[r2SCAN+rVV10] PS2F (Pnna): bulk modulus K = 18 GPa
[r2SCAN] Sc4InN2S (No. 187): bulk modulus K = 124 GPa
[r2SCAN] Zr4CN3 (R-3m): bulk modulus K = 253 GPa
[r2SCAN] SrIn (Cmcm): bulk modulus K = 29 GPa